DFT results

r2SCAN meta-GGA predicts that Ni6RhPd (P4/mmm) has a states at the Fermi level per eV per atom of its element (Ni 3d) of 1.09, a states at the Fermi level per eV per atom of its element (Rh 4d) of 0.72 and a states at the Fermi level per eV per atom of its element (Pd 4d) of 0.53.

r2SCAN meta-GGA gives SrGa2Si2O8 (P21/c) a computed band gap of 4.77 eV.